Calculated properties

splitting of a C6 chain into CCCC and C2 (all adsorbed) on the silicon-terminated (111) face of CoSi₂, chain-C6: a chain of bare carbon atoms; rev-vdW-DF2 (remark: this method missed its lab check; the surface itself rearranges); activation barrier relative to the adsorbed reactant: 1.12 eV
elementary step CH₃N(CH₂)CCHN(CH₂)CH₂* → CH₃N(CH)CCHN(CH₂)CH₂* + H* on the Ni-terminated (100) surface of δ-Ni₂Si (axes b < a < c); rev-vdW-DF2 (remark: this method missed its lab check); activation barrier relative to the adsorbed reactant: 0.51 eV
CH₃C(O)CHC(CH₂)O* → CH₃CCHC(CH₂)O* + O* on the Si-terminated NiSi₂(111) surface; optB88-vdW//rev-vdW-DF2 (remark: the same calculation in rev-vdW-DF2 missed its lab check); activation barrier relative to the adsorbed reactant: 0.98 eV
SiClF₃* → SiF₃* + Cl* step on the Si-terminated PtSi(011) slab (axes b < a < c); r2SCAN+rVV10//rev-vdW-DF2 (remark: the same calculation in rev-vdW-DF2 missed its lab check); activation barrier relative to the adsorbed reactant: 0.55 eV; ETS − E(gas-phase reactant): 0.22 eV
the reaction CH3CH(CH3)OH* → CH3CH(CH2)OH* + H* on Co(0001); r2SCAN+rVV10//rev-vdW-DF2 (remark: the same calculation in rev-vdW-DF2 missed its lab check); activation barrier relative to the adsorbed reactant: 0.95 eV; ETS − E(gas-phase reactant): 0.10 eV
AlH(CH₃)₂(ads) → AlH(CH₃)(ads) + CH₃(ads) on mixed-terminated (Al/Rh) RhAl(110); RPBE//rev-vdW-DF2 (remark: a bond is so stretched that an adsorbate may be little more than its pieces; only an estimate, as no saddle converged); activation barrier relative to the adsorbed reactant: 0.38 eV
the reaction CO* → C* + O* on Co/Si-terminated CoSi(100); RPBE//rev-vdW-DF2; activation barrier relative to the adsorbed reactant: 3.03 eV; ETS − E(gas-phase reactant): 1.31 eV
reaction Mo((CH3)3CNH)((CH3)3CN)(NH2)* → Mo((CH3)3CNH2)((CH3)3CN)(NH)* on Mo/N-terminated β-Mo2N(001); rev-vdW-DF2 (remark: this method missed its lab check; the program warned about an electronic state); activation barrier relative to the adsorbed reactant: 1.50 eV